DFT results

Compound	Case	Functional	Remark	log10(A / s⁻¹) for the reaction from the adsorbed state at 250 °C	log10 of the rate constant from the adsorbed state in s⁻¹ at 250 °C
amorphous SiO2 with 4.1×10¹⁴ OH/cm²	reaction O-H* + Hf(NMe2)4 → O-Hf(NMe2)3* + HNMe2 (Hf(NMe2)4 = tetrakis(dimethylamido)hafnium) at a full inhibitor layer of butanoic acid (bound by nPrCOOH + OH* → C4H7O2* + H2O; 3.4 per nm²), less one molecule per cell,, A = 1.45 nm², P = 10 Pa	transition-state theory on r²SCAN+rVV10	not checked against measurements; from a constrained structure, not a true saddle; one patch of a glass that a learned potential made; the slab has a lower form; the true top may be higher; with estimated vibrations	13.1	10.8